Simulation summary

SiAs4Te7 in P-3m1 by HSE06 -> calculated direct band gap 0.37 eV
Ta2Sn4Hf2O13 in #1 by HSE06 -> calculated direct band gap 2.62 eV
NiRuTaO6 in Cmmm by r2SCAN+U -> calculated direct band gap 0.97 eV
TiNaKF6 in #129 by r2SCAN+rVV10 -> calculated direct band gap 5.39 eV
Fe2FrCl7 in #12 by r2SCAN+U -> calculated direct band gap 2.01 eV
Li3WO5H in #2 by HSE06 -> calculated direct band gap 5.38 eV, calculated Eg (with SOC) 5.34 eV
ZnCdTe2 in #115 by HSE06 -> calculated direct band gap 1.82 eV
Ag2SrO2 in #141 by r2SCANh -> calculated direct band gap 2.53 eV, crystallographic density Dx 6.70 g/cm^3, energy above the convex hull of competing phases 31 meV/atom
SnSe5 in #12 by HSE06 -> calculated direct band gap 1.30 eV, calculated Eg (with SOC) 0.77 eV
NbFeO2F4 in #156 by r2SCAN+U+rVV10 -> calculated direct band gap 3.35 eV
WAlBeCuN4 in #82 by HSE06 -> calculated direct band gap 3.06 eV
MnAg2BaO6 in #12 by r²SCAN -> calculated direct band gap 0.32 eV